Calculated properties

beta-Ga2O3, Sn–vacancy complex (Sn_Ga–V_Ga), charge -2, on the Ga site with 4 O at 1.84 to 1.87 Å, atom: Sn with 6 O at 2.01 to 2.06 Å, part of the defect; r2SCAN meta-GGA; ground-state partial charge on tin from Bader analysis: 2.53 e
In-Ga-Zn oxide (amorphous, 2:1:1 metal atomic ratio), O atom (bonded to 1 In, 1 Ga and 2 Zn; 3.04 Å from the defect) at interstitial H (charge -1; as H on metal; nearest metals In at 1.7 Å, In at 2.1 Å, Zn at 2.5 Å, In at 3.2 Å and In at 3.4 Å); LAK on r²SCAN geometries (remark: such values missed their lab check; a learned potential made the glass; usually not the lowest form at this charge; includes a lasting rearrangement of the glass); C_Q(¹⁷O): 3.54 MHz